Simulation summary

crystal & space group & functional & result \\
\hline
MoFeIn & I4mm & GGA-PBEsol & density of states within about 0.2 eV of the Fermi level 0.860 states/eV per atom; mean Fermi velocity 2.745 10⁵ m/s; spin polarisation near the Fermi level 16.61 %; largest spin moment on one atom 1.201 μB \\
TaNbC & P2/m & GGA-PBEsol & density of states within about 0.2 eV of the Fermi level 0.314 states/eV per atom \\